Computed values

At the r²SCAN level, Rb2Ba2UO6 (C2/m) shows a distance to the next valence band of 0.05 eV.

At the r²SCAN level, ErYO2(CN2) (P3m1) shows a distance to the next valence band of 0.00 eV.

According to r²SCAN, In3Ga5O12 (Ia-3d) has a distance to the next valence band of 0.00 eV.

According to r²SCAN, Ge19P4Br4 clathrate has a distance to the next valence band of 0.00 eV.

According to r2SCAN+rVV10, LiGaHfCl6 (P-31c) has a distance to the next valence band of 0.57 eV.

According to r²SCAN, Tl2Zn(SO4)2·6H2O (P21/c) has a distance to the next valence band of 0.00 eV.

At the r²SCAN level, ScGaTeO6 (P-31c) shows a distance to the next valence band of 0.00 eV.

According to r²SCAN, MgHfIrAl (F-43m) has a distance to the next valence band of 0.00 eV.

According to r²SCAN, Y2O2Se (I4/mmm) has a distance to the next valence band of 0.65 eV.

At the r²SCAN level, Mg3VN3 (Cmcm) shows a distance to the next valence band of 0.00 eV.

At the r2SCAN+rVV10 level, C13H17NO3 (Cc) shows a distance to the next valence band of 0.00 eV.

According to r²SCAN, Rb3(B12H12)Cl (R-3m) has a distance to the next valence band of 0.00 eV.

According to r²SCAN, Sr2PN3 (Cmcm) has a distance to the next valence band of 0.07 eV.

According to r²SCAN, K2ZrRe2N6 (C2/m) has a distance to the next valence band of 0.35 eV.

At the r2SCAN+U+rVV10 level, TiSe2O5 (C2/c) shows a distance to the next valence band of 0.42 eV.

According to r²SCAN, Li6NI2F (Pmmn) has a distance to the next valence band of 0.00 eV.